| formula | space group | system | functional | remark | result |
|---|---|---|---|---|---|
| Ti$_{2}$N | P4$_{2}$/mnm | cadmium diffusing interstitially | r2SCAN | not checked against measurements | energy barrier for migration parallel to [001] 0.32 eV; barrier to long-range 3D migration 2.31 eV; dissolution energy of Cd at the rate-limiting saddle point (reference: bulk cadmium) 6.73 eV |
| AuAl$_{2}$ | Fm$\bar{3}$m | hafnium diffusing by the vacancy mechanism, replacing aluminum, with an aluminum-site vacancy as its partner | optB86b-vdW on r2SCAN geometries | not checked against measurements; activation energies built on it missed their lab check | barrier to long-range 3D migration 0.91 eV; highest saddle-point energy for solute jumps, relative to the most stable solute–vacancy pair 0.67 eV |
| Ni$_{2}$Al$_{3}$ | P$\bar{3}$m1 | tungsten diffusing by the vacancy mechanism, replacing aluminum, with an aluminum-site vacancy as its partner | optB86b-vdW on r2SCAN geometries | not checked against measurements; activation energies built on it missed their lab check | migration barrier within the (001) plane 0.96 eV; upper bound on the migration barrier for three-dimensional diffusion 1.29 eV; highest saddle-point energy for solute jumps, relative to the most stable solute–vacancy pair 0.96 eV |
| Mo | Im-3m | Sc migration by the vacancy mechanism, on Mo's site, paired with a vacancy of Mo | PBEsol on r2SCAN geometries | not checked against measurements | barrier to long-range 3D migration 1.30 eV; highest saddle-point energy for solute jumps, relative to the most stable solute–vacancy pair 0.70 eV; binding energy of the solute–vacancy pair (positive values mean binding) 0.06 eV |
| diffusion of the pair of substitutional As and a vacancy on Si sites along the Σ9 (221)[1-10] symmetric tilt grain boundary in diamond-cubic Si | - | charge state q = 0 | DD-PBE0 | not checked against measurements | migration activation energy E$_{a}$,m parallel to [11$\bar{4}$] 1.49 eV |
| diffusion of the pair of substitutional O and a vacancy on N sites along the (0001) twin boundary in WC-type TaN | - | - | PBEsol | not checked against measurements | migration activation energy E$_{a}$,m parallel to [11$\bar{2}$0] 3.74 eV; migration activation energy E$_{a}$,m parallel to [$\bar{1}$100] 3.74 eV; migration barrier along the easiest direction, referenced to bulk 0.08 eV; migration barrier in the easiest direction minus the bulk's, plus the segregation energy -1.81 eV |
| diffusion of the pair of substitutional C and a vacancy on Si sites along the Σ5 (310)[001] symmetric tilt grain boundary in fluorite CoSi2 | - | - | PBEsol | not checked against measurements; a path might leave an antisite behind; a lower path may exist | migration activation energy E$_{a}$,m parallel to [1$\bar{3}$0] 3.29 eV |
| Ta$_{4}$N$_{3}$ | I4/mmm | zinc diffusing interstitially, vacancy-ordered rock-salt structure | r2SCAN | not checked against measurements; the ideal crystal is unstable in this method; a lower path may be missing | migration barrier within the (001) plane 3.93 eV; upper bound on the migration barrier for three-dimensional diffusion 4.61 eV; dissolution energy of Zn at the rate-limiting saddle point (reference: bulk zinc) 8.35 eV |
| MoP | P$\bar{6}$m2 | gallium diffusing by the vacancy mechanism, replacing phosphorus, with a phosphorus-site vacancy as its partner | PBEsol on r2SCAN geometries | not checked against measurements; activation energies built on it missed their lab check | migration barrier within the (001) plane 1.92 eV; upper bound on the migration barrier for three-dimensional diffusion 4.81 eV; highest saddle-point energy for solute jumps, relative to the most stable solute–vacancy pair 1.56 eV |
| OsAl | Pm$\bar{3}$m | sodium diffusing by the vacancy mechanism, replacing aluminum, with an aluminum-site vacancy as its partner | optB86b-vdW on r2SCAN geometries | not checked against measurements; a lower, disordered structure isn't counted; activation energies built on it missed their lab check | barrier to long-range 3D migration 3.39 eV; highest saddle-point energy for solute jumps, relative to the most stable solute–vacancy pair 3.39 eV |
| cubic AlAs | - | tin–vacancy pair moving on the aluminum sublattice, path: the lowest for long-range travel, charge -2 | r2SCAN | not checked against measurements | migration barrier 1.96 eV |
| Mo$_{2}$C | Pbcn | calcium diffusing by the vacancy mechanism, on the Mo site, paired with a V_Mo, axes a < c < b | optB86b-vdW on r2SCAN geometries | not checked against measurements; activation energies built on it missed their lab check | energy barrier for migration parallel to [001] 3.69 eV; upper bound on the migration barrier within the (010) plane 3.75 eV; upper bound on the migration barrier for three-dimensional diffusion 3.88 eV; highest saddle-point energy for solute jumps, relative to the most stable solute–vacancy pair 2.79 eV |
| Al | Fm$\bar{3}$m | iridium diffusing by the vacancy mechanism, replacing aluminum, with an aluminum-site vacancy as its partner | r2SCAN | not checked against measurements | barrier to long-range 3D migration 1.79 eV; highest saddle-point energy for solute jumps, relative to the most stable solute–vacancy pair 1.79 eV; binding energy of the solute–vacancy pair (positive values mean binding) 0.08 eV |
| α-Co | - | gold–vacancy pair moving on the cobalt sublattice, path: the lowest for long-range travel | PBEsol | - | migration barrier 1.14 eV |
| diffusion of the interstitial O in bulk MnP-type NiSi | - | - | PBEsol | not checked against measurements; some host atoms leave their sites in the lowest form | migration energy 0.55 eV |
| V$_{2}$N | P$\bar{3}$1m | antimony diffusing by the vacancy mechanism, replacing vanadium, with a vanadium-site vacancy as its partner | optB86b-vdW on r2SCAN geometries | not checked against measurements; activation energies built on it missed their lab check | energy barrier for migration parallel to [001] 4.19 eV; upper bound on the migration barrier for three-dimensional diffusion 4.29 eV; highest saddle-point energy for solute jumps, relative to the most stable solute–vacancy pair 4.19 eV |